With r2SCAN+rVV10, we obtain for Y2ZnAs2Se [R3m] a mean atomic volume of 23.9 Å³ per atom.

With r2SCAN+rVV10, we obtain for NiGaSbS4 [Pmc21] a formation enthalpy of -0.37 eV atom⁻¹.

Calculations on orthorhombic Nb₃GaGe [Pmc2₁, orthorhombic] with r2SCAN meta-GGA yield a formation enthalpy of -0.51 eV atom⁻¹.

Calculations on triclinic SbTe₃ [P1, triclinic] with r2SCAN+rVV10 yield a calculated smallest direct gap of 0.38 eV.

Calculations on monoclinic TiRu₂O₇ [P2₁/c, monoclinic] with r2SCAN+rVV10 yield a highest magnetic moment on any atom of 1.02 Bohr magnetons and a saturation magnetization of 0.00 T.

With r2SCAN+rVV10, we obtain for MgNi2Bi [P3] a mean atomic volume of 17.2 Å³ per atom.

With r2SCAN meta-GGA, we obtain for TlYbZnCl7 [P-1] a ρ of 3.88 g/cm3, an E_hull (compound itself excluded from the hull) of 27 meV per atom and an E_coh per atom of 3.09 eV atom⁻¹.

Calculations on orthorhombic CaIr₂O₅ [Pnma, orthorhombic] with r2SCAN meta-GGA (remark: the magnetic order is undecided) yield a magnetic moment per atom of 0.00 μ_B/atom.

Experimentally, Fe2O3 (α, corundum, R-3c) has an ordered moment of 5 μB (for Fe, approximate, neutron diffraction). Experimentally, Fe2O3 (γ (maghemite)) has a saturation magnetisation of 0.503 T (0 K). With r2SCAN+U, we obtain for Rh2O3(II)-type Fe₂O₃ [Pbcn, orthorhombic] a highest magnetic moment on any atom of 3.90 Bohr magnetons, a saturation magnetization of 0.00 T and an energy by which FM order is favored over the best competing order of -215 meV per magnetic atom.

Calculations on hexagonal Nb₅N₆ [P6₃/mcm, hexagonal] with r2SCAN meta-GGA yield a ρ of 7.45 g/cm3, an E_hull (compound itself excluded from the hull) of -33 meV per atom, an E_coh per atom of 6.82 eV atom⁻¹ and a total DOS at the Fermi energy of 0.41 per eV per atom.

With r2SCAN+U, we obtain for monoclinic AlVO(BO₃) [P2₁/c, monoclinic] a magnetic moment per atom of 0.00 μ_B/atom.

With r2SCAN+rVV10, we obtain for tetragonal Ti₃Cu₃Sb₄ [P4/mmm, tetragonal] a mean atomic volume of 18.4 Å³ per atom.

Calculations on V3(PO4)2 [C2/m] with r2SCAN+U yield a bulk modulus K of 154 GPa.

With the relaxation of a second structure type (r2SCAN+rVV10), we obtain for hexagonal LiAt [P6₃mc, hexagonal] a change in DFT band gap on transformation to the rock-salt structure of -0.20 eV and a relative volume change on going to the rocksalt phase of -17.1 %.

With r2SCAN meta-GGA, we obtain for orthorhombic RuSiO₄ [Cmcm, orthorhombic] a mean atomic volume of 11.0 Å³ per atom.

Calculations on orthorhombic Pt₂CuGa [Pmmn, orthorhombic] with r2SCAN meta-GGA yield a formation enthalpy of -0.48 eV atom⁻¹.

Calculations on triclinic Ag₄NiTe₄ [P-1, triclinic] with r2SCAN+rVV10 yield a ρ of 8.12 g/cm3, an E_hull (compound itself excluded from the hull) of 48 meV per atom, an E_coh per atom of 3.16 eV atom⁻¹ and a total DOS at the Fermi energy of 0.20 per eV per atom.

Calculations on CuMnRhO4 [Imma] with r2SCAN+rVV10 yield a mean atomic volume of 10.4 Å³ per atom.

When CuS (hexagonal, P63/mmc) is measured, the formation enthalpy is -52.3 kJ/mol, or -0.271 eV/atom (298 K). Calculations on trigonal CuS [P-3m1, trigonal] with r2SCAN+rVV10 yield a formation enthalpy of -0.29 eV atom⁻¹.

With HSE06 hybrid DFT, we obtain for tetragonal ZnSiN₂ [P4₁2₁2, tetragonal] a calculated band gap Eg of 4.29 eV.

With r2SCAN+rVV10, we obtain for trigonal CoPtGa₂Te₆ [P-31m, trigonal] a magnetic moment per atom of 0.00 μ_B/atom.

With r2SCAN+DMFT at 600 K with J = 0.64 eV and a fixed double counting, we obtain for tetragonal SrCr₄N₄ [I4/m, tetragonal] (j: 0.64, double counting: fixed, bands: r2scan, kelvin: 600) a magnetic-ion share of the DMFT DOS at the gap edge where that share is smaller (0 if gapless or if a wide band sets the gap) of 0.00 %.

Calculations on orthorhombic PdSc₂O₄ [Immm, orthorhombic] with r2SCAN meta-GGA yield a formation enthalpy of -2.80 eV atom⁻¹.

With r2SCAN+U, we obtain for Fe2Ti6O15 [Pmm2] a ρ of 4.15 g/cm3.